Simulation summary

Within DFT-r2SCAN, Nb₂SSeTe₂ [P3m1, #156] (P3m1 order with 20% unlike pairs) (remark: doubtful: it includes the strain energy of another functional's geometry) is found to have an energy relative to the P3m1 ordering with 0% unlike pairs of -0.606 meV/atom.
Within DFT-PBEsol, Rb₂SnPbAsBi [P3m1, #156] (P3m1 order with 50% unlike pairs) is found to have an energy relative to the P3m1 ordering with 0% unlike pairs of 2.959 meV/atom.
W3TaS2Se4Te2 [P3m1] (P3m1 order with 4% unlike pairs) was studied in mBEEF (remark: doubtful: it includes the strain energy of another functional's geometry), where its energy relative to the P3m1 ordering with 0% unlike pairs equals -2.282 meV/atom.
WMo₃S₄Se₂Te₂ [P3m1, #156] (P3m1 order with 8% unlike pairs) was studied in HSE06+D3(BJ) (remark: doubtful: it includes the strain energy of another functional's geometry), where its energy relative to the P3m1 ordering with 0% unlike pairs equals -0.438 meV/atom.
Within r2SCAN+rVV10, WMo₂S₂Se₂Te₂ [P3m1, #156] (P3m1 order with 8% unlike pairs) (remark: doubtful: a label or description may not fit the structure that was computed) is found to have an energy relative to the P3m1 ordering with 0% unlike pairs of -1.037 meV/atom.